When CuLuO2 in P63/mmc is calculated with PBEsol+U+D3, the calculated smallest direct gap is 2.769 eV.

When Ca3NP2Y in Immm is calculated with GW (G0W0 from HSE06), the calculated smallest direct gap is 1.991 eV.

When Al4CeIrSi2 in P4/mmm is calculated with LDA (remark: doubtful: the average over energy may be far from the value at the Fermi level itself, and can even change the other way), the density of states within about 0.2 eV of the Fermi level is 1.077 states/eV per atom.

We ran GAM on CuRh8 in I4/mmm and found that its density of states within about 0.2 eV of the Fermi level is 1.866 states/eV per atom.

When Au6BiGa in Pmm2 is calculated with GGA-PBEsol, the volume is 18.9 Å³ per atom.

We ran GGA-PBEsol on Ta7Co in Pm-3 (+0.75% biaxial strain in the (001) plane) and found that its density of states within about 0.2 eV of the Fermi level is 1.003 states/eV per atom, its energy relative to the unstrained cell is 2.062 meV/atom and its mean in-plane stress, positive in tension is 2.699 GPa.

We ran r²SCAN on Al2Mo3N2Nb in P3m1 and found that its reflectance at 589 nm is 51.67 %, its refractive index at 589 nm is 4.189, its extinction coefficient at 589 nm is 2.783, its refractive index at 193 nm is 1.887 and its extinction coefficient at 193 nm is 2.582.

When Rb2S6Tb3Tl in C2/m (under 1 GPa) is calculated with HISS, the largest spin moment on one atom is 5.984 μB.

We ran HSE on AgAl2LaPt2 in P-3m1 and found that its energy of formation is -1.00 eV per atom.

When FeSbTe in P21/c is calculated with GGA-PBEsol (remark: doubtful), the mean electron mass is 1.77 electron masses.

When Mo2NbGe2 in P4/mbm is calculated with HSE, the calculated band gap is 0.00 eV.

When AuCuF6K2 in I4/mmm is calculated with GGA-PBEsol, the density of states within about 0.2 eV of the Fermi level is 0.178 states/eV per atom.

We ran LDA on CdLi2STe in P3m1 (+4.5% biaxial strain in (0001), no Poisson relaxation) and found that its hole mass (harmonic mean over directions) is 0.332 m_e.

We ran PBEsol+DMFT on Al3Ni2Pt in P3m1 (ε_biax = +1% in the (10-10) plane) and found that its largest lasting moment of a d shell in the paramagnet is 0.106 μB, its largest instantaneous moment of a d shell is 0.985 μB and its mass enhancement of the quasiparticles is 1.225.

When Ge2PdZr in P4/nmm (using the ZrCoGe2 cell parameters) is calculated with r²SCAN, the reflectance at 589 nm is 63.83 %, the refractive index at 589 nm is 2.987, the extinction coefficient at 589 nm is 4.140, the refractive index at 193 nm is 1.537 and the extinction coefficient at 193 nm is 2.221.

We ran r²SCAN on BiCaCu in P4/nmm and found that its energy of formation is -0.54 eV per atom.